{"compound": "Sr2Pd4As3", "space_group": "I-4m2", "system": "(116) surface", "method": "r2SCAN", "surface energy σ [J/m2]": 0.90}
{"compound": "Al3 Ca2 Sn1", "space_group": "Cm", "method": "r²SCAN, for the best-conducting or the mean polarisation", "remark": "above a zero of ε1 at 0.97 eV that is too damped to count", "lowest plasmon energy ħω_p (highest-conductivity or averaged polarization) [eV]": 12.97}
{"compound": "BaAl(BO3)F2", "space_group": "P-62c", "method": "r2SCAN", "E_form [eV/atom]": -3.45}
{"compound": "TiSnTe4", "space_group": "Cmc21", "method": "HSE06+D3", "magnetic moment [Bohr magnetons per atom]": 0.00}
{"compound": "Fe13Ga3", "space_group": "Amm2", "method": "r²SCAN+DMFT at 600 K with a fixed double counting", "resistivity change with the assumed scattering rate scaled by 0.1 [%]": 4, "DMFT-calculated S²/ρ in the PM phase at 600 K [μW/(cm K²)]": 0.1, "κe(600 K) from paramagnetic DMFT [W/m·K]": 11.2}
{"compound": "Ag1 In1 Se4 Zn2", "space_group": "I-42m", "system": "temperature: 300", "method": "r2SCAN", "c-axis κ_lat at 300 K from first-principles Boltzmann transport (r²SCAN) [W/m·K]": 2.36}
{"compound": "Rb3Mn2Br7", "space_group": "I4/mmm", "system": "(112) surface", "method": "r2SCAN", "surface energy σ [J/m2]": 0.20}
{"compound": "Fe4Co5", "space_group": "I4/mmm", "system": "(211) surface", "method": "r2SCAN", "surface energy σ [J/m2]": 2.81}
{"compound": "N2 O3 Ti3", "space_group": "Cmcm", "method": "HSE06", "magnetic moment [Bohr magnetons per atom]": 0.00}
{"compound": "ZrGe2O6", "space_group": "P-31m", "method": "HSE06", "magnetic moment [Bohr magnetons per atom]": 0.00}
{"compound": "Ba2 O5 Te1", "space_group": "C2/c", "method": "r²SCAN+rVV10, harmonic", "lowest cell-doubling phonon frequency (r2SCAN, negative if imaginary) [cm⁻¹]": -18, "highest Γ-point phonon frequency without LO-TO splitting (r2SCAN) [cm⁻¹]": 712, "min ω_opt(Γ) (r2SCAN, < 0 if imaginary) [cm⁻¹]": 37, "maximum phonon frequency (r2SCAN) [cm⁻¹]": 747, "r2SCAN imaginary soft-mode frequency (most negative value, 0 if none) [cm⁻¹]": -18}
{"compound": "Mn1 Ni18 O20", "space_group": "I4/mmm", "method": "r²SCAN+U", "volume [A^3/atom]": 9.3}
{"compound": "MgZn3Te4", "space_group": "I-42m", "method": "Meep, on r²SCAN with the gap of HSE06", "zone efficiency of a planar lens at 633 nm [%]": 76.5}
{"compound": "KYBeF6", "space_group": "P21/m", "method": "r²SCAN, from the elastic constants", "polycrystalline P-wave velocity VP [km s⁻¹]": 5.01, "shear-wave speed in the polycrystal [km s⁻¹]": 2.76, "θD from the elastic constants Cij [K]": 383}
{"compound": "Li5AlO4", "space_group": "Pbca", "method": "r2SCAN", "magnetic moment [Bohr magnetons per atom]": 0.00}
{"compound": "Al1 Nb1 Pd2", "space_group": "P4/mmm", "method": "r2SCAN", "rms electron velocity at the Fermi level [10⁵ m/s]": 5.92, "a-axis plasma frequency [eV]": 6.35, "plasma frequency along the b axis [eV]": 6.35, "c-axis plasma frequency [eV]": 4.95}
{"compound": "Hf2 Hg1 Pd3", "space_group": "P4mm", "method": "r2SCAN", "volume [A^3/atom]": 17.6}
{"compound": "O3 Sn2", "space_group": "P2₁/c", "method": "HSE06", "calculated electronic band gap [eV]": 2.63}
{"compound": "Y4Cu2AuSb8", "space_group": "I-42m", "method": "r²SCAN+rVV10", "elastic shear modulus [GPa]": 30, "Young's modulus E [GPa]": 79}
{"compound": "Sc2 Sn1 Te4", "space_group": "Pnma", "system": "temperature: 300", "method": "Boltzmann equation in r²SCAN", "r2SCAN BTE mode-averaged phonon linewidth normalized by frequency at 300 K [%]": 17.69}
{"compound": "Ca2 Fe1 O6 Ta1", "space_group": "P2₁/m", "method": "r2SCAN", "elastic shear modulus [GPa]": 93, "Young's modulus E [GPa]": 236}
{"compound": "As1 In1 Se1", "space_group": "Pnma", "method": "HSE06", "calculated smallest direct gap [eV]": 1.29}
{"compound": "orthorhombic ZnGeN₂", "method": "r²SCAN with independent particles and HSE06's gap, where absorption reaches 1 per μm", "E(α = 1 μm⁻¹) [eV]": 3.34}
{"compound": "Ba1 La1 Mg1 O6 Ru1", "space_group": "Pc", "method": "HSE06", "calculated electronic band gap [eV]": 2.70}
{"compound": "Ag2CdZn3In2S8", "space_group": "P1", "system": "(01-1) surface", "method": "r2SCAN", "surface energy σ [J/m2]": 0.36}
{"compound": "SrHfGeO5", "space_group": "C2/c", "method": "HSE06", "magnetic moment [Bohr magnetons per atom]": 0.00}
{"compound": "As3 Be2 P1 Sn2", "space_group": "C2", "method": "r2SCAN", "lattice thermal conductivity along the a axis at 300 K from the Boltzmann transport equation with r2SCAN [W/m·K]": 25.59, "lattice contribution to the thermal conductivity along b at 300 K (Boltzmann transport, r2SCAN meta-GGA) [W/m·K]": 26.20, "c-axis κ_lat at 300 K from first-principles Boltzmann transport (r²SCAN) [W/m·K]": 25.86, "phonon MFP at 50% of cumulative κL at 300 K from the Boltzmann transport equation with r2SCAN [nm]": 395.6, "Tr(κL)/3 of the isotopically pure material at 300 K (BTE, r2SCAN functional) [W/m·K]": 27.03, "Γ_4ph/Γ_total of heat-carrying phonons (r2SCAN, 300 K) [%]": 6.18}
{"compound": "DyPaO4", "space_group": "I41/amd", "method": "r2SCAN", "remark": "4f moments left out", "magnetic moment [Bohr magnetons per atom]": 0.00}
{"compound": "Na1 Pd2 Te3", "space_group": "P-3m1", "method": "r2SCAN", "elastic shear modulus [GPa]": 12, "Young's modulus E [GPa]": 31}
{"compound": "Ba1 Cr1 O7 P2", "space_group": "P-1", "method": "r²SCAN+U", "calculated smallest direct gap [eV]": 2.88}
{"compound": "Fe5 Ni7", "space_group": "P4/mmm", "method": "r2SCAN", "magnetic moment [Bohr magnetons per atom]": 1.58}
{"compound": "Br3 Pb1 Tl1", "space_group": "Cmcm", "method": "HSEsol", "magnetic moment [Bohr magnetons per atom]": 0.00}